reduced-density amorphous InGaZnO₄ (ρ = 5.53 g cm⁻³), O atom (bonded to 1 Ga and 2 Zn; to 1 Ga and 3 Zn without the defect; 3.80 Å from the defect) at interstitial H (charge -1; as H on metal; nearest metals Zn at 1.8 Å, In at 1.9 Å, Zn at 2.5 Å, Ga at 2.8 Å and In at 3.1 Å) | LAK on r2SCAN geometries (remark: such values missed their lab check; a learned potential made the glass; usually not the lowest form at this charge) | ¹⁷O quadrupole coupling constant (C_Q): 4.43 MHz
amorphous In-Ga-O with In:Ga = 1:1, O atom (bonded to 3 Ga at 1.83 to 1.88 Å), defect-free, quenched sample 2 | r2SCAN with semicore states (remark: such values missed their lab check; a learned potential made the glass) | ¹⁷O quadrupole coupling constant (C_Q): 5.99 MHz
amorphous In-Ga-O with In:Ga = 2:1, O atom (bonded to 4 In; 3.47 Å from the defect) at an O vacancy holding one H (charge +1; as H on metal; the missing O was bonded to 2 In and 1 Ga; nearest metals In at 1.9 Å, In at 2.1 Å, Ga at 2.6 Å, Ga at 3.1 Å and Ga at 3.3 Å) | r²SCAN (remark: such values missed their lab check; a learned potential made the glass) | ¹⁷O quadrupole coupling constant (C_Q): 1.63 MHz | asymmetry ηQ of the quadrupole coupling tensor: 0.79
amorphous InGaZnO_x (In/Ga/Zn molar ratio 2/1/1), O atom (bonded to 2 In and 1 Ga; 3.16 Å from the defect) at an O vacancy (charge 0; the missing O was bonded to 1 In, 1 Ga and 1 Zn; nearest metals Ga at 1.5 Å, In at 1.7 Å, Zn at 2.0 Å, Ga at 3.1 Å and Zn at 3.5 Å) | LAK on r2SCAN geometries (remark: such values missed their lab check; a learned potential made the glass) | ¹⁷O quadrupole coupling constant (C_Q): 4.30 MHz
amorphous In-Zn-O with In:Zn = 1:1, O atom (bonded to 3 In and 1 Zn; 3.01 Å from the defect) at an O vacancy (charge 0; the missing O was bonded to 1 In and 3 Zn; nearest metals Zn at 1.4 Å, Zn at 1.8 Å, Zn at 1.9 Å, In at 2.3 Å and Zn at 3.0 Å) | LAK on r2SCAN geometries (remark: such values missed their lab check; a learned potential made the glass) | ¹⁷O quadrupole coupling constant (C_Q): 2.21 MHz
amorphous In-Ga-O with In:Ga = 1:5, O atom (bonded to 1 In and 2 Ga; 2.78 Å from the defect) at interstitial H (charge +1; as a hydroxyl; nearest metals In at 2.4 Å, Ga at 2.5 Å, In at 2.6 Å, Ga at 3.0 Å and Ga at 3.4 Å) | r²SCAN (remark: such values missed their lab check; a learned potential made the glass) | ¹⁷O quadrupole coupling constant (C_Q): 4.62 MHz | asymmetry ηQ of the quadrupole coupling tensor: 0.73
amorphous Ga-Zn-O with Ga:Zn = 1:5, O atom (bonded to 1 Ga and 2 Zn at 1.78 to 1.91 Å), defect-free, quenched sample 1 | HSE06 on r2SCAN geometries (remark: such values missed their lab check; a learned potential made the glass) | ¹⁷O quadrupole coupling constant (C_Q): 4.62 MHz
amorphous InGaZnO_x (In/Ga/Zn molar ratio 3/1/2), O atom (bonded to 1 In, 1 Ga and 1 Zn; 2.98 Å from the defect) at an O vacancy (charge 0; the missing O was bonded to 2 In and 1 Ga; nearest metals Ga at 1.5 Å, In at 1.8 Å, In at 2.5 Å, Ga at 3.4 Å and Zn at 3.5 Å) | LAK on r2SCAN geometries (remark: such values missed their lab check; a learned potential made the glass) | ¹⁷O quadrupole coupling constant (C_Q): 4.79 MHz
glassy Ga₂O₃, O atom (bonded to 3 Ga; 2.41 Å from the defect) at interstitial H (charge -1; as H on metal; nearest metals Ga at 1.5 Å, Ga at 2.3 Å, Ga at 3.0 Å, Ga at 3.4 Å and Ga at 3.5 Å) | HSE06 on r2SCAN geometries (remark: such values missed their lab check; a learned potential made the glass; usually not the lowest form at this charge; includes a lasting rearrangement of the glass) | ¹⁷O quadrupole coupling constant (C_Q): 6.76 MHz
amorphous InGaZnO_x (In/Ga/Zn molar ratio 1/3/6), O atom (bonded to 4 Zn; 3.27 Å from the defect) at an O vacancy (charge +2; the missing O was bonded to 1 In, 2 Ga and 1 Zn; nearest metals Zn at 2.3 Å, In at 2.6 Å, Ga at 2.8 Å, Ga at 2.9 Å and Ga at 3.1 Å) | r²SCAN (remark: such values missed their lab check; a learned potential made the glass; the sign means little, as η is near 1) | ¹⁷O quadrupole coupling constant (C_Q): -1.50 MHz | asymmetry ηQ of the quadrupole coupling tensor: 0.97
amorphous In-Zn-O with In:Zn = 5:1, O atom (bonded to 4 In; 2.65 Å from the defect) at interstitial H (charge +1; as a hydroxyl; nearest metals In at 2.5 Å, In at 2.7 Å, In at 2.8 Å, In at 2.8 Å and In at 2.9 Å) | HSE06 on r2SCAN geometries (remark: such values missed their lab check; a learned potential made the glass) | ¹⁷O quadrupole coupling constant (C_Q): -2.01 MHz
amorphous In-Ga-Zn oxide (In:Ga:Zn = 3:1:1), O atom (bonded to 2 In and 1 Ga; 2.70 Å from the defect) at interstitial H (charge -1; as H on metal; nearest metals Ga at 1.6 Å, Ga at 2.1 Å, Ga at 3.1 Å, In at 3.2 Å and In at 3.2 Å) | HSE06 on r2SCAN geometries (remark: such values missed their lab check; a learned potential made the glass; usually not the lowest form at this charge) | ¹⁷O quadrupole coupling constant (C_Q): 5.07 MHz
amorphous InGaZnO_x (In/Ga/Zn molar ratio 1/1/4), O atom (bonded to 1 Ga and 3 Zn at 1.90 to 2.13 Å), defect-free, quenched sample 1 | r2SCAN with semicore states (remark: such values missed their lab check; a learned potential made the glass) | ¹⁷O quadrupole coupling constant (C_Q): -2.24 MHz
amorphous In-Ga-Zn oxide (In:Ga:Zn = 1:3:2), O atom (bonded to 2 Ga and 1 Zn; 3.92 Å from the defect) at interstitial H (charge +1; as a hydroxyl; nearest metals Ga at 2.4 Å, In at 2.7 Å, In at 2.7 Å, Ga at 3.0 Å and Zn at 3.3 Å) | r²SCAN (remark: such values missed their lab check; a learned potential made the glass) | ¹⁷O quadrupole coupling constant (C_Q): 5.74 MHz | asymmetry ηQ of the quadrupole coupling tensor: 0.29
amorphous In-Ga-O with In:Ga = 1:2, O atom (bonded to 2 In and 2 Ga; 3.49 Å from the defect) at interstitial H (charge -1; as a hydroxyl; nearest metals Ga at 2.5 Å, In at 2.6 Å, Ga at 2.7 Å, In at 2.7 Å and In at 3.5 Å) | r²SCAN (remark: such values missed their lab check; a learned potential made the glass; metals trap two of the electrons, and in HSE06 such forms are almost never as stable as charge +1; includes a lasting rearrangement of the glass) | ¹⁷O quadrupole coupling constant (C_Q): -2.10 MHz | asymmetry ηQ of the quadrupole coupling tensor: 0.86